First-principles data

r2SCAN+rVV10 gives the etch step (*Si)GeH2F → *SiF + GeH2(g) (GeH2 leaving) on H-terminated Si(111) (one H per surface Si atom) (lateral cell size: 1.15 nm²) (remark: the saddle covers only part of the step) a zero-point correction to the activation barrier of -0.06 eV.